Simulation summary

compound  space group  system  functional  remark  result
4H-silicon carbide  -  bismuth-on-carbon substitution, 2b site, CN = 4 (Si), d_avg = 1.88 Å  r2SCAN  -  Bader charge of the Bi atom (defect charge +2) -1.16 e; Bader charge of the Bi atom (defect charge +1) -1.51 e; Bader charge of the Bi atom (defect charge 0) -1.49 e
zinc-blende AlAs  F-43m  Bi on Al's site  r2SCAN  -  Bader charge of the Bi atom (defect charge +2) 0.62 e; Bader charge of the Bi atom (defect charge +1) 0.65 e; Bader charge of the Bi atom (defect charge 0) 0.68 e
C40 molybdenum disilicide  -  bismuth-on-silicon substitution  r2SCAN  may be far off, from a poor partition  Bader charge of the Bi atom (defect charge +1) 0.01 e
α-germanium telluride  -  bismuth-on-tellurium substitution  r2SCAN+rVV10  -  Bader charge of the Bi atom (defect charge -1) -0.12 e